When ordered CrP0.5As0.5 (#187) (1.5 GPa) is calculated with PBE, the change in volume is -1.444 %. When CuTi (#187) (4.5 GPa) is calculated with r²SCAN, the change in volume is -3.544 %. When GaCuFeCr (#99) (8 GPa) is calculated with PBE, the change in volume is -6.004 %. When zinc germanium nitride (#160) (6 GPa) is calculated with PBEsol, the change in volume is -3.279 %. We ran PBEsol on ordered In0.5Al0.5N (#156) (15 GPa) and found that its change in volume is -7.600 %. We ran PBE on ordered Hf0.75Ti0.25O2 (#115) (8 GPa) and found that its change in volume is -4.220 %. When CoMnSc12Te4 (#189) (4 GPa) is calculated with PBEsol, the change in volume is -4.542 %. We ran r²SCAN on V4TiHfH8 (#82) (4 GPa) and found that its change in volume is -2.136 %.